Calculations on Cu2SnCl6 (space group #148) with rVV10 (remark: doubtful: the gap is so narrow that the bands may be inverted) yield an effective mass of electrons of 0.21 m₀.

With r²SCAN, we obtain for Nb8Ni3Pt (space group #107) a DOS within ~0.4 eV of E_F of 0.851 states/eV per atom and an alloy formation enthalpy from the P4/nmm parent compounds Nb2Pt and Nb2Ni of -2.016 meV per atom.

With PBEsol, we obtain for a (100) slab of HfNi8 (space group #139) (film thickness 7.6 Å) an E_surf of 2.75 J/m².

With HSE06, we obtain for Ni incorporated on the Ti sublattice in cubic strontium titanate (space group #221) (doped with 7.14% nickel) a computed largest eigenvalue gap in the neighborhood of the Fermi level of 2.672 eV and a computed energy gap between occupied and unoccupied states of 2.672 eV. As measured, undoped SrTiO3 (perovskite, Pm-3m) has a band gap of 3.25 eV (indirect).

With PBEsol, we obtain for Ag3Br3Cl2 (space group Cm) a formation energy per atom of -0.41 eV/atom.

With HSE06, we obtain for ScZr2Zn3 (space group P4/mmm) a DOS within ~0.4 eV of E_F of 0.521 states/eV per atom.

Calculations on a (100) slab of Ru2PtCuAl2 (space group #65) (film thickness 8.3 Å) with r2SCAN+D3(BJ)-ATM+SOC yield a work function Φ of 4.86 eV.

Calculations on a neutral Ir interstitial in Sr3IrN3 (space group P63/m) (28-atom cell) with r²SCAN yield a greatest distance moved by any host atom of 0.827 Å.

With r²SCAN, we obtain for the neutral Pt self-interstitial in SrLaPt2P2 (space group #194) (cell size N_atoms = 48) a DOS within ~0.4 eV of E_F of 0.296 states/eV per atom.

Calculations on a (001) slab of potassium dithiomolybdate (space group #15) (film thickness 4.1 Å) with HSEsol+SOC yield a conduction band minimum below the vacuum level of 2.73 eV.

Calculations on Pb4SnSSe4 (space group #87) with PBEsol yield a stiffness matrix element C44 of 17.91 GPa, a Poisson's ratio (Voigt–Reuss–Hill average) of 0.264, an aggregate compressional wave velocity V_P of 3.510 km/s, a S-wave velocity of the polycrystalline material of 1.987 km/s and a θ_D^el of 218.2 K.

Calculations on Ta3Mo (space group #12) with r2SCAN+SOC yield a computed VBM–CBM gap of 0.00 eV.

Calculations on neutral antisite Fe on the Ir sublattice in MgFeIr2 (space group #123) (supercell size: 32 atoms, reference: pure elements) with PBEsol yield a ΔE_f of 0.62 eV.

Calculations on IrRhCo2 (space group #119) with r²SCAN yield a formation energy per atom of 0.05 eV/atom.

Calculations on the neutral Si vacancy (site 3 of 4) in Si7C3 (space group #119) (carbon-rich, 50 atoms/cell) with PET-OMat-S (machine-learned potential) yield a ΔE_f of -2.80 eV.

With HSE06, we obtain for Cu2HfS3 (space group #12) a computed VBM–CBM gap of 1.58 eV.